Simulation summary

According to r2SCAN+rVV10, C15H12O7 [#2] has a calculated Eg (direct) of 2.74 eV.